Simulation summary

Crystal; Symmetry; Case; experiment; Theory; Remark; Result
ZrNbSe₂Te₂; C2/m; -; -; rVV10; -; density of electronic states g(E) within roughly 0.4 eV on either side of the Fermi level 0.455 states/eV per atom
ScZrCoSi2; C2/m; -; -; r²SCAN; -; "lattice parameter a 9.858 Å; b 3.899 Å; lattice constant c 9.387 Å; ρ 5.272 g/cm³; mean nearest-neighbour distance 2.459 Å; cell angle beta (conventional cell) 118.6 degrees"
Mg2FeTaO6; R3; neutral Ta vacancy, 40-atom cell, from the pure elements; -; r²SCAN; "not the ground state; doubtful"; E_f 13.52 eV
La3Rh2CuIn3; P-62m; (10-10) surface, 19.5 Å film; -; HSEsol; -; density of electronic states g(E) within roughly 0.2 eV on either side of the Fermi level 0.482 states/eV per atom
ordered Hf₀.₅Zr₀.₅S₂; -; neutral hafnium vacancy defect in a sheet, 24-atom supercell, referenced to the pure elements; -; r²SCAN; -; E_f 8.15 eV
Na₂AgCl₃; Immm; (001)-oriented surface, slab thickness = 11.7 Å; -; PBEsol+D3(BJ); -; electron affinity (EA) 2.12 eV
TaMnTe2; P21/c; -; -; rVV10; -; "lattice parameter a 8.344 Å; b 6.245 Å; lattice constant c 8.013 Å; ρ 8.629 g/cm³; mean nearest-neighbour distance 2.541 Å; cell angle beta (conventional cell) 115.1 degrees"
Ta₅VN₁₀; Amm2; -; -; MACE-MPA-0 (machine-learned potential); -; formation energy per atom -1.02 eV/atom
Ca₄Zn₃Sn; R3̄m; gold at the zinc position (8-fold site), 1/12 substitution; -; HSE; -; substitution energy -1.04 eV
YPt₂Al₃; P6/mmm; cadmium at the aluminum position, 1/18 substitution; -; HISS; -; density of electronic states g(E) within roughly 0.4 eV on either side of the Fermi level 0.297 states/eV per atom
InBi₄Se₇; P3̄m1; neutral selenium vacancy defect (site 2 of 4), 36-atom supercell, referenced to the pure elements; -; PBEsol+D3(BJ); doubtful: it includes the strain energy of another functional's geometry; E_f 1.46 eV
monoclinic FeAsO₄; -; nickel at the iron position, 1/8 substitution; -; AM05; "not the ground state; doubtful: it includes the strain energy of another functional's geometry"; substitution energy 2.04 eV
CaZnO₂; Pnma; (001)-oriented surface, slab thickness = 5.3 Å; -; DFT-LDA; doubtful: it includes the strain energy of another functional's geometry; surface energy 1.05 J m⁻²
Tl₂WCl₄Br₂; C2/m; (001)-oriented surface, slab thickness = 11.4 Å; -; HSE; -; valence band maximum below the vacuum level 4.90 eV
HfAuN; R3̄m; -; -; vdW-DF-C09; doubtful: it includes the strain energy of another functional's geometry; formation energy per atom -1.30 eV/atom
Si₄CGe₃; P3m1; -; -; optPBE-vdW; -; density of electronic states g(E) within roughly 0.4 eV on either side of the Fermi level 0.114 states/eV per atom
TiTa₂NbC₃; R3m; neutral titanium-on-tantalum antisite defect (site 1 of 2), 28-atom supercell, referenced to the pure elements; -; mBEEF; doubtful: it includes the strain energy of another functional's geometry; E_f -0.71 eV
AgMnInTe₃; P1; neutral silver vacancy defect, 36-atom supercell, referenced to the pure elements; -; GGA-PBEsol; -; E_f 0.62 eV
Nb₂CN; P6₃/mmc; (112̄0)-oriented surface, slab thickness = 4.7 Å; -; r²SCAN+SOC; -; E_vac − E_F 3.81 eV
rock-salt PbSe; -; zirconium at the lead position, 1/16 substitution; undoped PbSe (cubic, Fm-3m): band gap = 0.28 eV; HSE; doubtful: the moment doesn't fit the electron count, so bands are partly filled on this k-mesh; "calculated largest spacing between adjacent energy levels near the Fermi level 1.085 eV; calculated highest occupied to lowest unoccupied eigenvalue gap 0.000 eV; net spin magnetic moment per cell 1 μ_B; highest spin moment of any atom 0.147 μ_B"
Y₁₂Ni₆Sn; Im3̄; -; -; r²SCAN; -; density of electronic states g(E) within roughly 0.4 eV on either side of the Fermi level 0.794 states/eV per atom
LaNiSb₂; P4/nmm; aluminum at the nickel position, Al doping level: 12.5%; -; r²SCAN; -; "lattice parameter a 4.407 Å; lattice constant c 10.21 Å; average bond length at the dopant site (4 nearest neighbors) 2.701 Å; relative variation of the volume per atom 0.483 %"
orthorhombic GdAlO₃; -; (100)-oriented surface, slab thickness = 10.6 Å; -; r²SCAN; -; electron affinity (EA) 2.53 eV
Zr₅Sc₃Si; Fmm2; -; -; r²SCAN; -; "density of electronic states g(E) within roughly 0.4 eV on either side of the Fermi level 1.178 states/eV per atom; mixing enthalpy with respect to I4/mmm Sc₈Si and I4/mmm Zr₈Si 2.825 meV per atom"